Calculated properties

With PBEsol, we obtain for a slab cut parallel to the (001) plane of Co2CuNi2 (with a thickness of about 12 Å, orientation given in the ordered crystal's own axes) a computed band gap of 0.00 eV. With AM05, we obtain for a neutral As vacancy (site 5 of 5) in Ga4AlAs5 (Cm) (30-atom cell, from the pure elements) (remark: doubtful: it includes the strain energy of another functional's geometry) a formation energy of 3.66 eV. With PET-MAD-S 1.6+D3(BJ) (machine-learned potential), we obtain for a neutral S vacancy in Al2SeS (R3m) (28-atom cell, from the pure elements) a formation energy of 4.31 eV. With PBEsol+SOC, we obtain for the (11-20) surface of TaNbC2 (P-6m2) (7.4 Å film) a density of states within about 0.2 eV of the Fermi level of 0.532 states/eV per atom. With rev-vdW-DF2, we obtain for Br4PbSn (No. 12) a lattice constant a of 12.88 Å, a lattice constant b of 4.377 Å, a lattice constant c of 7.580 Å, a density of 5.119 g/cm³, a mean distance to the nearest neighbour of 3.022 Å and a β of the conventional cell of 101.3 °. With LDA, we obtain for the Pb_Ga defect in GaN3ScY (No. 156) (1 out of 4) a lattice constant a of 3.227 Å, a lattice constant c of 7.789 Å, a mean distance from the doped site to its 6 nearest neighbours of 2.279 Å and a change in volume per atom of 3.392 %. Calculations on ordered Al0.5Ga0.5Te0.5Se0.5 (No. 156) with r2SCAN+D4 yield a volume of 27.9 Å³/atom. Calculations on the ClLi4N(11-20) surface (No. 166) (7.2 Å slab) with revPBE yield an electron affinity of 1.55 eV. Calculations on the ordered Zr0.5Ti0.5O2(001) surface (No. 4) (10.3 Å slab) with r2SCAN yield a surface energy of 2.50 J/m2. Calculations on Al2AsGaSb2 (No. 44) with PBE yield a formation energy of -0.23 eV/atom. With r2SCAN, we obtain for FeTi (No. 221) a density of states within about 0.2 eV of the Fermi level of 0.203 states/eV per atom and a mean Fermi velocity of 5.312 10⁵ m/s. Calculations on Ge substituting for Sb in Bi3SbSeTe5 (P1) (1 in 4) with PET-OMAD-S (machine-learned potential) (remark: doubtful: it includes the strain energy of another functional's geometry) yield a substitution energy of 0.09 eV. With PBEsol, we obtain for CoCu3 (No. 166) a lattice constant a of 2.489 Å, a lattice constant c of 24.78 Å, a density of 9.353 g/cm³, a mean distance to the nearest neighbour of 2.489 Å and a shortest distance between two atoms of 2.489 Å. Calculations on ordered In0.8Al0.1Ga0.1P0.6As0.4 (No. 1) with r2SCAN yield a computed band gap of 0.66 eV. With PBEsol, we obtain for the gallium(III) arsenide(110) surface (4.0 Å slab) an electron affinity of 3.73 eV. As measured, it has an electron affinity of 4.07 eV (single crystal, (110) face, photoelectric threshold minus gap). With PBE, we obtain for a two-dimensional (2D) nanosheet of ordered SnS1.5Se0.5 an electron affinity of 5.35 eV.